Pd3Cu2Ag [P-3m1] was studied in SevenNet-0 (machine-learned potential), where its volume equals 14.8 Å³ per atom.